Simulation summary

Crystal	Space group	Method	Remark	Result
Rh₂Pt₄Cu₃	C2/m, No. 12	r2SCAN meta-GGA	-	net magnetic moment 0.00 μB per atom
TlI-type AgCl	Cmcm, No. 63	r2SCAN meta-GGA	elastically unstable	elastic constant (C44) 16.4 GPa; elastic constant (C55) 7.8 GPa; elastic constant (C66) -28.1 GPa
RhPdAl₄	C2/m, No. 12	r2SCAN meta-GGA	-	states at the Fermi level per eV per atom of its element (Rh 4d) 0.26; states at the Fermi level per eV per atom of its element (Pd 4d) 0.089; states at the Fermi level per eV per atom of its element (Al 3p) 0.12
BiMgGa₂O₆	C2/c, No. 15	r2SCAN meta-GGA	-	nearest neighbours (Ga–O) 1.84 Å; nearest neighbours (Mg–O) 2.07 Å; nearest neighbours (Bi–O) 2.11 Å
BaNd2FeS5	I4/mcm	r2SCAN meta-GGA	-	mean electron effective mass 4.30 electron masses
CoRh₂Ir₈	C2/m, No. 12	r2SCAN meta-GGA	-	nearest neighbours (Ir–Ir) 2.66 Å; nearest neighbours (Co–Ir) 2.68 Å; nearest neighbours (Rh–Ir) 2.69 Å
Y₂Pt₂Al	Immm, No. 71	r2SCAN meta-GGA	-	plasma frequency 4.24 eV; rms Fermi velocity 5.07 ×10⁵ m/s; resistivity times mean free path 15.6 ×10⁻¹⁶ Ω m²; lowest plasma frequency 2.55 eV; highest plasma frequency 5.63 eV; resistivity times mean free path along best axis 10.4 ×10⁻¹⁶ Ω m²
CaAs₂P	P1̄, No. 2	r2SCAN meta-GGA	-	volume 22.4 Å³ per atom
Lu₃SnC	Pm3̄m, No. 221	r2SCAN meta-GGA	-	unscreened plasma energy of free electrons 3.44 eV; lowest plasmon 15.19 eV; sunlight absorbed by an opaque piece 56 %; daylight through a 10 nm film 27 %; mean interband ε2 from 800 to 2500 nm 8.6
Sr₃Sn₂Si₂	Immm, No. 71	r2SCAN meta-GGA	-	formation energy -0.55 eV per atom
Yb₂CdO₂(SO₄)	P1̄, No. 2	r2SCAN meta-GGA	-	calculated band gap 0.00 eV
Te7O6F30	P-1	r²SCAN+rVV10	-	calculated least direct gap 3.56 eV; calculated band gap with spin-orbit coupling 3.56 eV
TlSrCuCl4	P21/m	r²SCAN+rVV10	-	mean Bader basin volume (Tl) 30.8 Å³; mean Bader basin volume (Sr) 18.4 Å³; mean Bader basin volume (Cu) 13.7 Å³; mean Bader basin volume (Cl) 29.3 Å³
RbAg₂Br₆	C2/m, No. 12	r²SCAN+rVV10	-	reflectance (450 nm) 10 %; reflectance (550 nm) 14 %; reflectance (633 nm) 19 %; reflectance (650 nm) 20 %
Ra₂YbTaO₆	Fm3̄m, No. 225	r2SCAN meta-GGA	-	electrons per atom (filled shells, O 2p) 5.1; band centre from the valence band top (filled shells, O 2p) -2.10 eV
BiP	C2/m	r²SCAN+rVV10	-	formation energy 0.08 eV per atom
Ti₃IrTe₈	R3̄m, No. 166	r²SCAN+rVV10	-	formation energy -0.65 eV per atom
ZrTaNi₂	Amm2, No. 38	r2SCAN meta-GGA	-	mean interband ε2 from 800 to 2500 nm 43
BaNi₂(AsO₄)₂	R3̄, No. 148	HSE06 hybrid DFT	-	calculated band gap 4.89 eV
Dy₂OS₂	Pnma, No. 62	r2SCAN meta-GGA	-	bulk over shear modulus 2.16; longitudinal sound speed 4.55 km/s; transverse sound speed 2.43 km/s; mean sound speed 2.72 km/s; Debye temperature 299 K; minimum lattice thermal conductivity 0.71 W/(m K)
CaPd3Bi3	C2/m	r2SCAN meta-GGA	-	mean Bader charge (Ca) 1.41 e; mean Bader charge (Pd) -0.56 e; mean Bader charge (Bi) 0.09 e
Cs₂TlLuF₆	Fm3̄m, No. 225	HSE06 hybrid DFT	-	calculated band gap 6.02 eV
TaNiB	Cmcm, No. 63	r2SCAN meta-GGA	-	states at the Fermi level per eV per atom of its element (Ta 5d) 0.43; states at the Fermi level per eV per atom of its element (Ni 3d) 0.44; states at the Fermi level per eV per atom of its element (B 2p) 0.054
BaNiTeO₆	P312, No. 149	r²SCAN+U	-	mean Bader charge (Ba) 1.71 e; mean Bader charge (Ni) 1.57 e; mean Bader charge (Te) 3.40 e; mean Bader charge (O) -1.11 e